Simulation summary

Within DFT-PBEsol, the (11-20) surface of Y3C2 (R-3m) (9.0 Å film) is found to have a DOS near EF (about ±0.2 eV) of 0.447 states/eV per atom.